Hf4ZrGa (space group C2/m)
functional: DFT (r2SCAN)
unscreened plasma energy of the conduction electrons: 3.14 eV
lowest principal unscreened plasma frequency: 2.91 eV
energy of the lowest-lying plasmon: 16.93 eV
plasmonic quality factor −ε_1/ε_2 at 633 nm: 0.25
α_s (opaque sample): 38 %
daylight transmission at 10 nm thickness: 23 %

ThSbTe (space group P4/nmm)
functional: r²SCAN+rVV10
unscreened plasma energy of the conduction electrons: 4.22 eV
lowest principal unscreened plasma frequency: 1.05 eV
energy of the lowest-lying plasmon: 16.07 eV
α_s (opaque sample): 54 %
daylight transmission at 10 nm thickness: 43 %
hyperbolic window width: 0.82 eV

Mg3PdSn (space group Pmma)
functional: DFT (r2SCAN)
unscreened plasma energy of the conduction electrons: 5.95 eV
lowest principal unscreened plasma frequency: 4.95 eV
energy of the lowest-lying plasmon: 11.25 eV
plasmonic quality factor −ε_1/ε_2 at 633 nm: 0.52
α_s (opaque sample): 28 %
daylight transmission at 10 nm thickness: 17 %

ordered HfSb0.5As0.5 (space group P63/mmc)
functional: DFT (r2SCAN)
unscreened plasma energy of the conduction electrons: 2.57 eV
lowest principal unscreened plasma frequency: 2.20 eV
energy of the lowest-lying plasmon: 18.71 eV
α_s (opaque sample): 48 %
daylight transmission at 10 nm thickness: 27 %
hyperbolic window width: 0.00 eV

RuPt (space group Pmmn)
functional: DFT (r2SCAN)
unscreened plasma energy of the conduction electrons: 7.12 eV
lowest principal unscreened plasma frequency: 5.60 eV
plasmonic quality factor −ε_1/ε_2 at 633 nm: 0.90
α_s (opaque sample): 20 %
daylight transmission at 10 nm thickness: 9 %
hyperbolic window width: 0.00 eV

ScAg8Zn2 (space group C2/m)
functional: DFT (r2SCAN)
unscreened plasma energy of the conduction electrons: 4.76 eV
lowest principal unscreened plasma frequency: 4.31 eV
energy of the lowest-lying plasmon: 8.77 eV
plasmonic quality factor −ε_1/ε_2 at 633 nm: 0.81
α_s (opaque sample): 28 %
daylight transmission at 10 nm thickness: 22 %

Y3Ag4SnS8 (space group R-3m)
functional: DFT (r2SCAN)
unscreened plasma energy of the conduction electrons: 2.22 eV
lowest principal unscreened plasma frequency: 1.56 eV
energy of the lowest-lying plasmon: 0.80 eV
interband transition threshold: 1.02 eV
transparency bandwidth above the plasmon resonance: 0.22 eV
α_s (opaque sample): 75 %

Sc3NiRh2Ga3 (space group P-62m)
functional: DFT (r2SCAN)
unscreened plasma energy of the conduction electrons: 3.63 eV
lowest principal unscreened plasma frequency: 3.13 eV
energy of the lowest-lying plasmon: 14.26 eV
α_s (opaque sample): 40 %
daylight transmission at 10 nm thickness: 24 %
hyperbolic window width: 0.00 eV

Y3Rh9Si2Sb3 (space group P-62m)
functional: DFT (r2SCAN)
unscreened plasma energy of the conduction electrons: 3.62 eV
lowest principal unscreened plasma frequency: 1.79 eV
energy of the lowest-lying plasmon: 18.36 eV
α_s (opaque sample): 44 %
daylight transmission at 10 nm thickness: 25 %
hyperbolic window width: 0.00 eV

Hf5Rh3 (space group P4/mmm)
functional: DFT (r2SCAN)
unscreened plasma energy of the conduction electrons: 4.12 eV
lowest principal unscreened plasma frequency: 2.78 eV
energy of the lowest-lying plasmon: 12.98 eV
α_s (opaque sample): 42 %
daylight transmission at 10 nm thickness: 25 %
hyperbolic window width: 0.00 eV

YRh2 (space group P63/mmc)
functional: DFT (r2SCAN)
unscreened plasma energy of the conduction electrons: 2.17 eV
lowest principal unscreened plasma frequency: 2.04 eV
energy of the lowest-lying plasmon: 9.70 eV
plasmonic quality factor −ε_1/ε_2 at 633 nm: 0.09
α_s (opaque sample): 36 %
daylight transmission at 10 nm thickness: 16 %

Mn3SiC (space group Cmcm)
functional: DFT (r2SCAN)
unscreened plasma energy of the conduction electrons: 3.27 eV
lowest principal unscreened plasma frequency: 2.40 eV
energy of the lowest-lying plasmon: 21.95 eV
α_s (opaque sample): 46 %
daylight transmission at 10 nm thickness: 24 %
hyperbolic window width: 0.00 eV

YbNiIn4 (space group Cmcm)
functional: DFT (r2SCAN)
unscreened plasma energy of the conduction electrons: 4.47 eV
lowest principal unscreened plasma frequency: 3.50 eV
energy of the lowest-lying plasmon: 12.07 eV
plasmonic quality factor −ε_1/ε_2 at 633 nm: 0.34
α_s (opaque sample): 33 %
daylight transmission at 10 nm thickness: 18 %

Y2Pd3AlGe4 (space group P-4m2)
functional: DFT (r2SCAN)
unscreened plasma energy of the conduction electrons: 4.02 eV
lowest principal unscreened plasma frequency: 2.13 eV
energy of the lowest-lying plasmon: 15.48 eV
α_s (opaque sample): 45 %
daylight transmission at 10 nm thickness: 27 %
hyperbolic window width: 0.00 eV

Fe2CoPdN (space group P4/mmm)
functional: DFT (r2SCAN)
unscreened plasma energy of the conduction electrons: 3.35 eV
lowest principal unscreened plasma frequency: 3.21 eV
α_s (opaque sample): 47 %
daylight transmission at 10 nm thickness: 25 %
hyperbolic window width: 0.00 eV
mean ε2 over 800–2500 nm (interband only, no Drude term): 26

CuGaAl2 (space group P4/mmm)
functional: DFT (r2SCAN)
unscreened plasma energy of the conduction electrons: 10.03 eV
lowest principal unscreened plasma frequency: 8.95 eV
energy of the lowest-lying plasmon: 15.36 eV
plasmonic quality factor −ε_1/ε_2 at 633 nm: 1.2
α_s (opaque sample): 15 %
daylight transmission at 10 nm thickness: 9 %

NbPdBi (space group I4/mmm)
functional: DFT (r2SCAN)
unscreened plasma energy of the conduction electrons: 5.23 eV
lowest principal unscreened plasma frequency: 2.59 eV
energy of the lowest-lying plasmon: 13.55 eV
plasmonic quality factor −ε_1/ε_2 at 633 nm: 0.13
α_s (opaque sample): 39 %
daylight transmission at 10 nm thickness: 28 %

LaPd2SbAs (space group P4/nmm)
functional: DFT (r2SCAN)
unscreened plasma energy of the conduction electrons: 3.82 eV
lowest principal unscreened plasma frequency: 2.52 eV
energy of the lowest-lying plasmon: 12.77 eV
α_s (opaque sample): 46 %
daylight transmission at 10 nm thickness: 30 %
hyperbolic window width: 0.00 eV

SrAcGa3 (space group Cmcm)
functional: DFT (r2SCAN)
unscreened plasma energy of the conduction electrons: 2.59 eV
lowest principal unscreened plasma frequency: 1.01 eV
energy of the lowest-lying plasmon: 11.59 eV
α_s (opaque sample): 52 %
daylight transmission at 10 nm thickness: 28 %
hyperbolic window width: 0.00 eV

SrYAu2Ga2 (space group P-3m1)
functional: DFT (r2SCAN)
unscreened plasma energy of the conduction electrons: 4.15 eV
lowest principal unscreened plasma frequency: 3.31 eV
energy of the lowest-lying plasmon: 12.28 eV
plasmonic quality factor −ε_1/ε_2 at 633 nm: 0.35
α_s (opaque sample): 47 %
daylight transmission at 10 nm thickness: 35 %

ScMgCu10 (space group Pmmm)
functional: DFT (r2SCAN)
unscreened plasma energy of the conduction electrons: 5.74 eV
lowest principal unscreened plasma frequency: 4.75 eV
energy of the lowest-lying plasmon: 9.06 eV
plasmonic quality factor −ε_1/ε_2 at 633 nm: 0.79
α_s (opaque sample): 26 %
daylight transmission at 10 nm thickness: 31 %

MgCuGa2 (space group Cmcm)
functional: DFT (r2SCAN)
unscreened plasma energy of the conduction electrons: 6.32 eV
lowest principal unscreened plasma frequency: 5.80 eV
energy of the lowest-lying plasmon: 14.29 eV
plasmonic quality factor −ε_1/ε_2 at 633 nm: 0.15
α_s (opaque sample): 31 %
daylight transmission at 10 nm thickness: 11 %

MgTiPd14 (space group P4/mmm)
functional: DFT (r2SCAN)
unscreened plasma energy of the conduction electrons: 4.21 eV
lowest principal unscreened plasma frequency: 3.76 eV
energy of the lowest-lying plasmon: 7.90 eV
plasmonic quality factor −ε_1/ε_2 at 633 nm: 0.53
α_s (opaque sample): 30 %
daylight transmission at 10 nm thickness: 18 %

Zr2Rh2Ga3 (space group C2/m)
functional: DFT (r2SCAN)
unscreened plasma energy of the conduction electrons: 4.16 eV
lowest principal unscreened plasma frequency: 2.73 eV
energy of the lowest-lying plasmon: 16.00 eV
plasmonic quality factor −ε_1/ε_2 at 633 nm: 0.03
α_s (opaque sample): 45 %
daylight transmission at 10 nm thickness: 28 %

Mg2IrIn (space group P63/mmc)
functional: DFT (r2SCAN)
unscreened plasma energy of the conduction electrons: 5.22 eV
lowest principal unscreened plasma frequency: 4.55 eV
energy of the lowest-lying plasmon: 13.23 eV
plasmonic quality factor −ε_1/ε_2 at 633 nm: 0.11
α_s (opaque sample): 39 %
daylight transmission at 10 nm thickness: 30 %

MgRh2Ga (space group P4/mmm)
functional: DFT (r2SCAN)
unscreened plasma energy of the conduction electrons: 5.94 eV
energy of the lowest-lying plasmon: 18.62 eV
plasmonic quality factor −ε_1/ε_2 at 633 nm: 0.04
α_s (opaque sample): 41 %
daylight transmission at 10 nm thickness: 28 %
hyperbolic window width: 0.00 eV

Pt6AuZn (space group P4/mmm)
functional: DFT (r2SCAN)
unscreened plasma energy of the conduction electrons: 5.74 eV
lowest principal unscreened plasma frequency: 5.67 eV
plasmonic quality factor −ε_1/ε_2 at 633 nm: 0.75
α_s (opaque sample): 26 %
daylight transmission at 10 nm thickness: 21 %
hyperbolic window width: 0.00 eV

Ti9C2N4 (space group P-3c1)
functional: DFT (r2SCAN)
unscreened plasma energy of the conduction electrons: 2.66 eV
energy of the lowest-lying plasmon: 14.09 eV
α_s (opaque sample): 48 %
daylight transmission at 10 nm thickness: 28 %
hyperbolic window width: 0.00 eV
mean ε2 over 800–2500 nm (interband only, no Drude term): 30

Ti3Mo2Ga (space group Cmmm)
functional: DFT (r2SCAN)
unscreened plasma energy of the conduction electrons: 3.18 eV
lowest principal unscreened plasma frequency: 2.97 eV
energy of the lowest-lying plasmon: 15.63 eV
α_s (opaque sample): 39 %
daylight transmission at 10 nm thickness: 17 %
hyperbolic window width: 0.00 eV

MgHf2Pd2 (space group P4/mbm)
functional: DFT (r2SCAN)
unscreened plasma energy of the conduction electrons: 3.48 eV
lowest principal unscreened plasma frequency: 2.91 eV
energy of the lowest-lying plasmon: 13.63 eV
plasmonic quality factor −ε_1/ε_2 at 633 nm: 0.02
α_s (opaque sample): 41 %
daylight transmission at 10 nm thickness: 26 %

Sr2Zn12Al5 (space group R-3m)
functional: DFT (r2SCAN)
unscreened plasma energy of the conduction electrons: 4.42 eV
energy of the lowest-lying plasmon: 12.75 eV
plasmonic quality factor −ε_1/ε_2 at 633 nm: 0.49
α_s (opaque sample): 27 %
daylight transmission at 10 nm thickness: 10 %
hyperbolic window width: 0.00 eV

Zr2AsN (space group P63/mmc)
functional: DFT (r2SCAN)
unscreened plasma energy of the conduction electrons: 3.07 eV
lowest principal unscreened plasma frequency: 2.64 eV
energy of the lowest-lying plasmon: 19.21 eV
α_s (opaque sample): 44 %
daylight transmission at 10 nm thickness: 28 %
hyperbolic window width: 0.00 eV